Simulation summary

Crystal; Symmetry; Case; Method; Result
NbTiS4; C2/m; -; r²SCAN+rVV10; heat of formation -1.3 eV atom⁻¹
Pb2Pd2Ge; Pnnm; (100) surface; r²SCAN+rVV10; work function φ 4.3 eV